DD-RSH-CAM predicts that the point defect Ge_In in cubic ordered In0.25Al0.75As [P-43m] (an ordered alloy) (remark: a lower state may be missing; a charge may not be stable; a further charge may be stable; this method missed its lab check) has a lowest stable charge of -1 e.

rev-vdW-DF2 predicts that cyclo[CCCHCH(O)CHCH]* + * → cyclo[CCCHCCH(O)CH]* + H* over Ir(100) has a C-H distance in the transition state (breaking bond) of 1.69 Å, a magnitude of the transition state's imaginary frequency (rigid slab) of 895 cm-1, a net Bader charge on the adsorbate in the transition state of -0.94 e and a zero-point correction to the forward barrier of -0.20 eV.

r²SCAN+rVV10 gives GeH4 adsorbed on hydroxylated wurtzite ZnO(10-10), with 3.0 terminal OH, 3.0 bridging OH and 3.0 H2O per nm² (coverage 0.75 per nm², intact) (remark: not checked against measurements) an adsorption energy (negative if bound) of -0.32 eV.

optB88-vdW on rev-vdW-DF2 geometries gives an ordered monolayer of the aminosilane C16H34F3NSi (O-H* + R-SiMe2(NMe2) → O-SiMe2R* + HNMe2, R = 12,12,12-trifluorododecyl) on OH-terminated 4H-SiC(0001), one OH per outermost Si atom (2.04 molecules per nm², 1 per cell) (remark: this kind of calculation missed its lab check; on the hexagonally stacked one of this polytype's two terraces; such changes were mostly too negative; the uncoated slab has two close forms, which differ in work function; the reference surface relaxed to a lower form) a change in work function on coating (the step in the vacuum level, with no band bending) of 0.66 eV.

HSE06 ΔSCF on r²SCAN+rVV10 geometries predicts that a C atom (bonded to 2 H, N and C; C-N 1.50 Å, C-C 1.52 Å; one of 2 alike) of intact adsorbed Hf(NEtMe)4 on bare Si(100) slab with p(2×2) dimer buckling (coverage 0.42 per nm²) (remark: its lab check passed, but had no case like this) has a core-level C 1s binding energy (from the vacuum level of the adsorbate-free surface, calibrated to one measured line) of 290.93 eV.

LAK on r²SCAN geometries predicts that an O atom (bonded to 2 Ga and 1 Zn; 2.65 Å from the defect) at an O vacancy holding two H (charge 0; as two H on metals; the missing O was bonded to 2 Ga and 1 Zn; nearest metals Ga at 1.8 Å, Ga at 1.9 Å, Zn at 2.5 Å, Ga at 2.6 Å and Zn at 3.2 Å) in a-In–Ga–Zn–O with cation ratio In:Ga:Zn = 1:3:6 (remark: such values missed their lab check; a learned potential made the glass) has a quadrupole coupling C_Q of ¹⁷O of 4.96 MHz.

r²SCAN ΔSCF gives a Ti atom (bonded to 5 N at 1.99 to 2.17 Å and 1 Cl at 2.69 Å; bonded to the added Cl; in the electrode's outer plane against the amorphous HfO2) at Cl on O's site (2.4 Å into the amorphous HfO2 from the electrode's outer plane) in a stack of TiN(001)/a-HfO2/a-SiO2/TiN(001) with 1.7 nm⁻² of excess O (remark: atoms' shifts narrowly missed their lab check; one small model of the interface; the stack has a lower, rebuilt form; includes a wider rearrangement of the stack) a core-level Ti 2p3/2 binding energy (from the Fermi level, calibrated to one measured line) of 455.15 eV and a core-level Ti 2p binding-energy shift (relative to the mean line inside the electrode without the defect) of 0.02 eV.

harmonic transition-state theory on rev-vdW-DF2 gives CF3CCHC(CF2)O(ads) → CF2CCHC(CF2)O(ads) + F(ads) on Al/Cu-terminated θ-CuAl2(101) (remark: this method missed its lab check on barriers) a log10 of the forward rate constant in s⁻¹ (200 °C) of 10.1, a log10 of the forward rate constant in s⁻¹ (300 °C) of 10.5, a log10 of the forward rate constant in s⁻¹ (400 °C) of 10.8 and a log10 of the backward rate constant in s⁻¹ (300 °C, per site at unit coverages) of -1.4.